β-Si3N4(0001) covered with OH (6.0 nm⁻²) and NH (6.0 nm⁻²), one impact of a neutral 50 eV Ar atom, incident along the surface normal, path 1.51 Å from H at 1.1 Å above the top and 0.44 Å from H at 0.5 Å above the top, substrate at 0 K, depths relative to the highest host atom, positive downward by r2SCAN molecular dynamics (remark: one trajectory, not a mean) → kinetic energy of the slab (at 0.8 fs) 0.00 eV, kinetic energy of the slab (at 5 fs) 0.00 eV, kinetic energy of the slab (at 9.2 fs) 0.01 eV, kinetic energy of the slab (at 13.4 fs) 0.61 eV, kinetic energy of the slab (at 18.4 fs) 7.36 eV, kinetic energy of the slab (at 24.9 fs) 20.24 eV
Si(111), with one H on each top Si atom, after 5.2 exchanges per nm² of H for F, one impact of a neutral 50 eV Ar atom, incident along the normal, aimed at a point 0.1 Å from the highest Si atom, on a line that passes 0.10 Å from H 1.5 Å above the top and 0.10 Å from Si at the top, slab at 0 K, depths below the host's highest atom, negative above it by r2SCAN molecular dynamics (remark: one trajectory, not a mean) → kinetic energy of the slab (at 386 fs) 2.57 eV